DFT-PBEsol run on wurtzite Al0.75Sc0.25N alloyed with Y at 16.7% of the cation sites, (0001)-oriented film at +3% biaxial strain, single Al28Sc12Y8N48 special quasirandom structure, monodomain (remark: not checked against measurements) finished: elastic stiffness constant C11 = 237 GPa, elastic stiffness constant C12 = 130 GPa, elastic stiffness constant C13 = 124 GPa, elastic stiffness constant C33 = 125 GPa, elastic stiffness constant C44 = 108 GPa
r²SCAN+rVV10 run on polar orthorhombic ZrO2 (space group Pca2₁), monodomain (001) film at a biaxial strain of +3%, Voigt axes set with 1 on the long axis and 3 on the polarization vector counted from the fluorite structure (remark: not checked against measurements) finished: elastic stiffness constant C11 = 168 GPa, elastic stiffness constant C22 = 341 GPa, elastic stiffness constant C33 = 328 GPa, elastic stiffness constant C23 = 99 GPa, elastic stiffness constant C13 = 45 GPa, elastic stiffness constant C12 = 30 GPa
DFT-r2SCAN run on polar orthorhombic Hf0.5Zr0.5O2 with Ce substituting for 6.25% of the cations, one Hf15Zr15Ce2O64 quasi-random supercell as a single-domain (111) film, equibiaxial strain of -2%, Voigt axes set with 1 on the long axis and 3 on the polarization vector counted from the fluorite structure (remark: not checked against measurements) finished: elastic stiffness constant C11 = 405 GPa, elastic stiffness constant C22 = 411 GPa, elastic stiffness constant C33 = 398 GPa, elastic stiffness constant C23 = 143 GPa, elastic stiffness constant C13 = 133 GPa, elastic stiffness constant C12 = 169 GPa
DFT (LDA) run on wurtzite GaN alloyed with Lu at 8.33% of the cation sites, (0001)-oriented film at -1% biaxial strain, single Ga44Lu4N48 special quasirandom structure, monodomain (remark: not checked against measurements) finished: elastic stiffness constant C11 = 346 GPa, elastic stiffness constant C12 = 152 GPa, elastic stiffness constant C13 = 118 GPa, elastic stiffness constant C33 = 367 GPa, elastic stiffness constant C44 = 84 GPa
DFT-HSE06 run on indium- and gadolinium-codoped wurtzite AlN, with 4.17% and 4.17% of cation sites occupied, respectively, zero stress, single Al44In2Gd2N48 SQS, monodomain state (remark: not checked against measurements) finished: elastic stiffness constant C11 = 368 GPa, elastic stiffness constant C12 = 139 GPa, elastic stiffness constant C13 = 112 GPa, elastic stiffness constant C33 = 350 GPa, elastic stiffness constant C44 = 110 GPa
DFT-r2SCAN run on polar orthorhombic (Pca21) ZrO2 with La on 12.5% of the cation sites and compensating vacancies on 3.12% of the O sites, (111) film at 0% biaxial strain, one quasi-random Zr28La4O62 cell, single domain, axis 1 the long one and 3 along the polarization as counted from fluorite (remark: not checked against measurements; the polar phase is strongly distorted) finished: elastic stiffness constant C11 = 277 GPa, elastic stiffness constant C22 = 364 GPa, elastic stiffness constant C33 = 352 GPa, elastic stiffness constant C23 = 128 GPa, elastic stiffness constant C13 = 88 GPa, elastic stiffness constant C12 = 111 GPa
DFT (LDA) run on polar orthorhombic Hf0.5Zr0.5O2 with Ti substituting for 6.25% of the cations, one Hf15Zr15Ti2O64 quasi-random supercell as a single-domain (001) film, equibiaxial strain of +2%, Voigt axes set with 1 on the long axis and 3 on the polarization vector counted from the fluorite structure (remark: not checked against measurements) finished: elastic stiffness constant C11 = 248 GPa, elastic stiffness constant C22 = 359 GPa, elastic stiffness constant C33 = 342 GPa, elastic stiffness constant C23 = 103 GPa, elastic stiffness constant C13 = 67 GPa, elastic stiffness constant C12 = 69 GPa
DFT-HSE06 run on B4-type AlN with 25% of its cation sites occupied by In, columnar dopant ordering along the c axis, relaxed lattice, Al36In12N48 simulation cell, single ferroelectric domain (remark: not checked against measurements) finished: elastic stiffness constant C11 = 347 GPa, elastic stiffness constant C12 = 134 GPa, elastic stiffness constant C13 = 105 GPa, elastic stiffness constant C33 = 346 GPa, elastic stiffness constant C44 = 99 GPa
DFT-PBEsol run on polar orthorhombic (Pca21) HfO2 with Ca on 6.25% of the cation sites and compensating vacancies on 3.12% of the O sites, zero stress, single Hf30Ca2O62 SQS, single domain, axis 1 ∥ long axis, axis 3 ∥ P (fluorite reference) (remark: not checked against measurements) finished: elastic stiffness constant C11 = 355 GPa, elastic stiffness constant C22 = 363 GPa, elastic stiffness constant C33 = 368 GPa, elastic stiffness constant C23 = 125 GPa, elastic stiffness constant C13 = 116 GPa, elastic stiffness constant C12 = 143 GPa
DFT-PBEsol run on wurtzite Al0.67Sc0.33N alloyed with B at 8.33% of the cation sites, zero stress, single Al28Sc16B4N48 SQS, monodomain state (remark: not checked against measurements) finished: elastic stiffness constant C11 = 286 GPa, elastic stiffness constant C12 = 149 GPa, elastic stiffness constant C13 = 122 GPa, elastic stiffness constant C33 = 171 GPa, elastic stiffness constant C44 = 93 GPa
DFT (LDA) run on polar orthorhombic (Pca21) Hf0.25Zr0.75O2 with Ge on 3.12% of the cation sites, stress-free, one quasi-random Zr24Hf7GeO64 cell, single domain, axis 1 the long one and 3 along the polarization as counted from fluorite (remark: not checked against measurements) finished: elastic stiffness constant C11 = 384 GPa, elastic stiffness constant C22 = 393 GPa, elastic stiffness constant C33 = 383 GPa, elastic stiffness constant C23 = 135 GPa, elastic stiffness constant C13 = 124 GPa, elastic stiffness constant C12 = 156 GPa
DFT-PBEsol run on wurtzite-type AlN containing Si at 12.5% of cation sites and charge-balancing cation vacancies at 4.17% of cation sites, zero stress, single Al40Si6N48 SQS, monodomain state (remark: not checked against measurements) finished: elastic stiffness constant C11 = 359 GPa, elastic stiffness constant C12 = 127 GPa, elastic stiffness constant C13 = 100 GPa, elastic stiffness constant C33 = 331 GPa, elastic stiffness constant C44 = 106 GPa